First-principles data

At the DFT (r2SCAN) level, Gd4SnPTe2 (space group Imma, #74) (C2/m ordered phase, 46% dissimilar pairs) shows an average volume per atom of 28.9 Å3/atom.
According to optB88-vdW, CaTl2Se2O8 (space group R-3m, #166) (lattice fixed to that of SrTl2Se2O8) has a theoretical bandgap energy of 4.04 eV.
At the DFT (r2SCAN) level, SnGe4S3Te2 (space group R3m, #160) shows a length of lattice vector a of 3.993 Å, a lattice parameter c of 53.73 Å, a ρ_calc of 5.108 g cm⁻³, an average distance from each atom to its closest neighbor of 2.675 Å, a minimum distance from S to its nearest neighbors of 2.568 Å and a maximum distance from S to its first-shell neighbors of 3.129 Å.
At the DFT (r2SCAN) level, Rh3AgCu4 (space group P2/m) (remark: doubtful: it includes the strain energy of another functional's geometry) shows a formation enthalpy of 0.10 eV/atom.
At the hybrid DFT (HSE06) level, VWIn (space group P3m1, #156) shows a density of states within about 0.2 eV of the Fermi energy of 0.162 states/eV per atom and an average Fermi velocity of 6.413 10⁵ m/s.
At the DFT (LDA) level, H2Mg2O3 (space group P-3m1, #164) shows a theoretical minimum direct energy gap of 3.687 eV.
At the SOGGA level, nickel metaborate (space group C2/c, #15) (↑↑↓↓ spin order) shows a highest spin moment of any atom of 1.585 Bohr magnetons and an energy relative to the FM-initialized state of -0.094 meV per Ni atom.
At the HSE06+D3 level, LiCaCl3 (space group Cmc2_1, #36) (shear strain of +3.38% between the [001] and [010] directions) shows a theoretical bandgap energy of 6.83 eV.